| Crystal | Symmetry | Method | Result | experiment |
|---|---|---|---|---|
| tetragonal AcOBr | P4/nmm, tetragonal | r2SCAN+rVV10 | density ρ 7.77 g/cc; energy above the convex hull of competing phases -215 meV/atom; cohesive energy 6.07 eV atom⁻¹ | density 7.89 g/cm³ (298 K) |
| defect chalcopyrite CdGa₂Se₄ | I4̄, tetragonal | r2SCAN+rVV10 | density ρ 5.28 g/cc; energy above the convex hull of competing phases -18 meV/atom; cohesive energy 3.33 eV atom⁻¹ | density 5.32 g/cm³ (defect chalcopyrite) |
| monoclinic Cu₅Ga₃S₇ | Cm, monoclinic | r²SCAN | density ρ 4.63 g/cc; energy above the convex hull of competing phases 36 meV/atom; cohesive energy 3.82 eV atom⁻¹ | - |
| orthorhombic BaLuSnSe | Cmcm, orthorhombic | r²SCAN | density ρ 6.93 g/cc; cohesive energy 4.48 eV atom⁻¹; density of states at the Fermi level 0.30 per eV per atom | - |
| monoclinic Sr₃Sn₄Se₇ | C2, monoclinic | r2SCAN+rVV10 | density ρ 5.31 g/cc; energy above the convex hull of competing phases 41 meV/atom; cohesive energy 4.01 eV atom⁻¹ | - |
| cubic MgRu₂Sn | Fm3̄m, cubic | r²SCAN | density ρ 9.22 g/cc; energy above the convex hull of competing phases 41 meV/atom; cohesive energy 4.51 eV atom⁻¹; density of states at the Fermi level 0.84 per eV per atom | - |
| triclinic K₅Li₁₅Si₅O₁₉(O₂) | P1, triclinic | r²SCAN | density ρ 2.58 g/cc; cohesive energy 4.81 eV atom⁻¹ | - |
| gahnite (ZnAl₂O₄) | - | GGA-PBEsol | density ρ 4.60 g/cc | density 4.58 g/cm³ (spinel, specific gravity) |
| kotoite (Mg₃(BO₃)₂) | - | r²SCAN | density ρ 3.10 g/cc; energy above the convex hull of competing phases -11 meV/atom; cohesive energy 6.03 eV atom⁻¹ | density 3.11 g/cm³ (kotoite) |
| cubic Pd₃SnH | Pm3̄m, cubic | r2SCAN+rVV10 | density ρ 11.06 g/cc; energy above the convex hull of competing phases 22 meV/atom; cohesive energy 4.23 eV atom⁻¹; density of states at the Fermi level 0.56 per eV per atom | - |
| trigonal LiTa₂S₄ | P3̄m1, trigonal | r2SCAN+rVV10 | density ρ 6.87 g/cc; energy above the convex hull of competing phases 29 meV/atom; cohesive energy 5.70 eV atom⁻¹; density of states at the Fermi level 0.33 per eV per atom | - |
| vacancy-ordered double perovskite Rb2SnBr6 | Fm-3m | r2SCAN+rVV10 | density ρ 4.30 g/cc; energy above the convex hull of competing phases -103 meV/atom; cohesive energy 2.96 eV atom⁻¹ | - |
| rhombohedral UWO₆ | R3̄, rhombohedral | r²SCAN | density ρ 7.24 g/cc; cohesive energy 6.53 eV atom⁻¹ | - |
| orthorhombic TaMoS₄ | Pmma, orthorhombic | r²SCAN | density ρ 5.71 g/cc; cohesive energy 5.31 eV atom⁻¹ | - |
| tetragonal HoIrSi₃ | I4mm, tetragonal | r²SCAN | density ρ 8.69 g/cc; density of states at the Fermi level 0.25 per eV per atom | - |
| monoclinic CaMgF₄ | C2/c, monoclinic | r²SCAN | density ρ 3.19 g/cc; energy above the convex hull of competing phases 37 meV/atom; cohesive energy 5.22 eV atom⁻¹ | - |
| RbNaMg2H6 | Fm-3m | r²SCAN | density ρ 2.17 g/cc; energy above the convex hull of competing phases 26 meV/atom; cohesive energy 2.22 eV atom⁻¹ | - |
| tetragonal LaPdGe | P4/nmm, tetragonal | r²SCAN | density ρ 7.67 g/cc; cohesive energy 4.83 eV atom⁻¹; density of states at the Fermi level 0.961 per eV per atom | - |
| 2H-CuScO₂ | P6₃/mmc, hexagonal | GGA-PBEsol | density ρ 4.65 g/cc | - |
| tetragonal BaThSb | I4/mmm, tetragonal | r2SCAN+rVV10 | density ρ 7.49 g/cc; cohesive energy 4.69 eV atom⁻¹; density of states at the Fermi level 0.766 per eV per atom | - |
| alpha-ZrNI | - | vdW-DF3-opt2 | density ρ 5.34 g/cc; energy above the convex hull of competing phases -116 meV/atom | density 5.31 g/cm³ (FeOCl type, X-ray density, X-ray powder diffraction) |
| orthorhombic Sr₂PdAs₂ | Immm, orthorhombic | r²SCAN | density ρ 5.73 g/cc; cohesive energy 3.80 eV atom⁻¹; density of states at the Fermi level 0.236 per eV per atom | - |
| tetragonal ReGaSi | P4/nmm, tetragonal | r²SCAN | density ρ 11.56 g/cc; energy above the convex hull of competing phases -43 meV/atom; cohesive energy 5.34 eV atom⁻¹ | - |
| triclinic Sr₂SnF₆ | P1̄, triclinic | r2SCAN+rVV10 | density ρ 4.68 g/cc; energy above the convex hull of competing phases 12 meV/atom; cohesive energy 5.07 eV atom⁻¹ | - |
| 1T-TaS2 | P-3m1 | r2SCAN+rVV10 | density ρ 6.97 g/cc; energy above the convex hull of competing phases 23 meV/atom; cohesive energy 6.02 eV atom⁻¹; density of states at the Fermi level 0.49 per eV per atom | density 7.1 g/cm³ (1s, pycnometry); TaS2 (phase not stated): cohesive energy 5.87 eV per atom |
| tetragonal KMg₂InCl₆ | P4/mmm, tetragonal | r2SCAN+rVV10 | density ρ 2.86 g/cc; cohesive energy 3.50 eV atom⁻¹ | - |
| tetragonal HfTiSe | P4/nmm, tetragonal | r2SCAN+rVV10 | density ρ 8.77 g/cc; energy above the convex hull of competing phases 52 meV/atom; cohesive energy 5.68 eV atom⁻¹; density of states at the Fermi level 0.42 per eV per atom | - |
| cubic RhAuZn₂ | Fm3̄m, cubic | r²SCAN | density ρ 12.53 g/cc; energy above the convex hull of competing phases 61 meV/atom; cohesive energy 3.30 eV atom⁻¹; density of states at the Fermi level 0.53 per eV per atom | - |
| tetragonal CsNi₂S₂ | I4/mmm, tetragonal | GGA-PBE | density ρ 5.01 g/cc; energy above the convex hull of competing phases 84 meV/atom; cohesive energy 3.87 eV atom⁻¹; density of states at the Fermi level 0.92 per eV per atom | - |
| Cs2TiCl6 | Fm-3m | r2SCAN+rVV10 | density ρ 3.34 g/cc; energy above the convex hull of competing phases -73 meV/atom; cohesive energy 3.83 eV atom⁻¹ | density 3.28 g/cm³ (298 K) |
| tetragonal Rb₂CF₆ | I4̄2m, tetragonal | r²SCAN | density ρ 2.95 g/cc; cohesive energy 3.95 eV atom⁻¹ | - |
| hexagonal CsB₄CN₃ | P6₃/mmc, hexagonal | r²SCAN | density ρ 2.81 g/cc; cohesive energy 6.29 eV atom⁻¹ | - |